Task: estimate the r2SCAN result for Ir2Cu2Ni [C2/m, No. 12].
Answer: crystallographic density D_x 14.93 g/cm3, average nearest-neighbor distance 2.544 Å, lattice constant a 4.595 Å, unit-cell parameter b 2.653 Å, cell parameter along the c axis 10.52 Å and conventional unit-cell parameter β 98.36 degrees

Q: What does HSEsol give for In2Te [C2/m, No. 12]?
A: The theoretical VBM–CBM gap is 0.00 eV.